Calculated properties

Pb4SnSe2STe2 (Amm2) | PBEsol (remark: doubtful: the cell and its end members may not have kept one structure) | energy of mixing from Pb4SnSe3Te2 and Pb4SnS3Te2 in the I4mm structure: 3.874 meV/atom